Computed values

Task: estimate the PET-OMAD-S (machine-learned potential) result for LiCuGa2Se4 (No. 121) (+1% [100] uniaxial strain).
Answer: energy relative to the unstrained cell 0.284 meV/atom and uniaxial stress, positive in tension 0.413 GPa

Q: What does r2SCAN meta-GGA give for ilmenite-type ZnTiO3 (No. 148) (under uniaxial strain of +2.25% in the [0001] direction, other dimensions fixed)?
A: The energy relative to the unstrained cell is 4.292 meV/atom and the uniaxial stress, positive in tension is 5.855 GPa.

Q: What does HSE06 hybrid DFT give for In4N2PSb (No. 156) ((0001) in-plane biaxial strain of -2%) (remark: doubtful)?
A: The energy relative to the unstrained cell is 7.390 meV/atom.

Q: What does OFR2 give for K2NaIrH6 (Fm-3m) (-1.6% biaxial strain in the (110) plane)?
A: The energy relative to the unstrained cell is 1.932 meV/atom and the mean in-plane stress, positive in tension is -1.315 GPa.

Task: estimate the DFT (PBEsol) result for In3GaP2As2 (Amm2) (+1.12% shear strain between [100] and [010]).
Answer: energy relative to the unstrained cell 0.212 meV/atom and shear stress 0.237 GPa

Task: estimate the r2SCAN meta-GGA result for InGa3AsBi3 (Amm2) (+1% biaxial strain in the (001) plane, other dimensions held).
Answer: energy relative to the unstrained cell 1.923 meV/atom and mean in-plane stress, positive in tension 0.962 GPa

Q: What does r2SCAN meta-GGA give for Cs2SeI4 (I4/mmm) (-1.2% biaxial strain in the (001) plane)?
A: The energy relative to the unstrained cell is 0.624 meV/atom and the mean in-plane stress, positive in tension is -0.166 GPa.

Q: What does vdW-DF-cx give for AlSiCN (No. 156) (biaxially strained by +2.4% in the (0001) plane, cell otherwise fixed)?
A: The energy relative to the unstrained cell is 19.46 meV/atom and the mean in-plane stress, positive in tension is 11.63 GPa.

Q: What does r2SCAN meta-GGA give for Rb2OsO2F4 (No. 12) (+2.25% shear deformation between [010] and [100])?
A: The energy relative to the unstrained cell is 0.435 meV/atom and the shear stress is 0.378 GPa.

Task: estimate the r2SCAN meta-GGA result for AgCuAl2O4 (No. 187) ((0001) in-plane biaxial strain of -1%).
Answer: energy relative to the unstrained cell 2.810 meV/atom and mean in-plane stress, positive in tension -4.053 GPa

Task: estimate the DFT (PBEsol) result for Be2PN3 (No. 36) (-0.75% [001] uniaxial strain).
Answer: energy relative to the unstrained cell 0.749 meV/atom and uniaxial stress, positive in tension -4.114 GPa

Q: What does rVV10 give for Mg3BN3 (No. 123) (biaxially strained by -3% in the (001) plane, cell otherwise fixed)?
A: The energy relative to the unstrained cell is 20.40 meV/atom and the mean in-plane stress, positive in tension is -10.37 GPa.